{"compound": "4H-SiC", "space_group": "P63mc", "system": "O on C's site next to interstitial H, 4H polytype, charge -1, on the C site with 4 Si at 1.89 Å, atom: C with 4 Si at 1.84 to 1.89 Å, 2.3 Å from the defect", "method": "PBEsol ΔSCF on r²SCAN geometries", "remark": "such values missed their lab check", "C 1s binding energy shift with respect to the corresponding site in the pristine bulk [eV]": -0.63, "C 1s BE shift referenced to the mean over C sites in the pristine host [eV]": -0.66}
{"compound": "the gas-phase insertion SiH(CH3)3 + SiF2 → CH3SiH(CH3)SiF2CH3", "method": "r²SCAN-D4//ωB97X-D3(BJ)", "remark": "the same calculation in ωB97M-V missed its lab check on activation energies", "enthalpic barrier at 298 K from infinitely separated reactants along the singlet reaction path [kJ/mol]": 98.1}
{"compound": "GeH4 adsorbed on GaN(0001), with NH2 on three in four of the top Ga atoms and NH3 on the rest", "system": "coverage 0.95 per nm², intact", "method": "r²SCAN+rVV10", "remark": "the slab has an unscreened polarization field", "surface deformation energy [eV]": 0.00, "adsorbate strain energy (distortion/interaction analysis) [eV]": 0.00, "interaction term of the adsorption energy, with adsorbate and surface in their deformed geometries [eV]": -0.22, "nonlocal correlation contribution to the adsorption energy (dispersion) [eV]": -0.14, "change in zero-point energy upon adsorption [eV]": 0.03, "highest harmonic wavenumber of the adsorbate [cm-1]": 2167}
{"compound": "α-cristobalite SiO2(101) with 4.9 single silanols per nm²", "system": "band of the Si-O stretch of OH bonded to Al and Si (one mode per cell) at the reacting site before the step Al-O-H* + HfCl4 → Al-O-HfCl3* + HCl (earlier: AlMe3 monomer binds at O-H and loses Me as CH4, then H2O replaces the grafted group's Me with OH, releasing CH4 (twice)), 1.6 nm² cell", "method": "DFT (PBEsol)", "⟨d⟩ of the stretching bonds [Å]": 1.698}